DFT (r2SCAN) gives hexagonal TaHfC2 (No. 187) a density ρ of 11.55 g/cm^3, an average nearest-neighbor distance of 2.171 Å, a unit-cell edge length a of 3.760 Å, a lattice parameter c of 4.503 Å and an average nearest-neighbor distance at the 4-coordinate Ta site of 2.191 Å. Experiment gives Ta0.5Hf0.5C (alloy, rock salt, Fm-3m) a density of 13.6 g/cm³ (X-ray diffraction).